{"compound": "Bi₄Te₂Se", "space_group": "R3̄m, no. 166", "method": "PBEsol", "E_form [eV per atom]": -0.21}
{"compound": "Cd3Ag5Zn8", "space_group": "Pm-3m", "method": "PBEsol", "crystallographic density Dx [g/cc]": 9.154, "mean NN distance [angstrom]": 2.712, "lattice constant a [angstrom]": 6.332, "average distance d_avg from Ag to the 8 nearest atoms [angstrom]": 2.730, "average distance d_avg from Cd to the 8 nearest atoms [angstrom]": 2.762}
{"compound": "NaLiC2", "space_group": "Imm2", "system": "(100) surface, 4.1 Å film", "method": "PBEsol", "remark": "doubtful: it includes the strain energy of another functional's geometry", "surface energy σ [J m-2]": 0.28}
{"compound": "K₅Ba₂Sb₃", "space_group": "I4/mmm, no. 139", "system": "(100) facet, 11.6 Å slab", "method": "HSEsol", "E_vac − E_CBM [eV]": 2.01}